Calculated properties

When YAlTa2O8 (space group P2) is calculated with WC (remark: doubtful: it includes the strain energy of another functional's geometry), the formation energy is -3.1 eV per atom.
We ran evGW0@r2SCAN on γ-InSe (space group R3m) (+2.4% biaxial strain in the (10-10) plane) and found that its computed band gap is 1.5 eV. Measurements on unstrained InSe (rhombohedral, R3m) find a band gap of 1.32 eV (indirect).